When the reaction O-Hf(NEt2)3* + H → O-Hf(NEt2)2* + HNEt2 (ligand's removal by a hydrogen atom; following O-H* + Hf(NEt2)4 → O-Hf(NEt2)3* + HNEt2; the grafted Hf is bonded to one O and one OH of the surface) on α-cristobalite SiO2(101) surface with a single-silanol density of 4.9 nm⁻² (1.63 nm² supercell) is calculated with RPBE//r2SCAN+rVV10 (remark: not checked against measurements; a lower path may exist), the Ea from the start of the path is 0.35 eV, the ETS relative to separated reactants is 0.43 eV, the reverse activation energy from the adsorbed products is 1.18 eV and the maximum uphill energy along the full pathway through desorption, from any state to any later one is 0.43 eV.